optB88-vdW gives orthorhombic CaZn₂O₃ (#71) a speed of sound (shear waves, polycrystal) of 3.173 km/s and an elastic Debye temperature θD of 465.5 K. DFT (PBEsol) predicts that tetragonal CaAg₆Sb₂ (#123) (remark: doubtful) has a speed of sound (shear waves, polycrystal) of 1.606 km/s and an elastic Debye temperature θD of 196.3 K.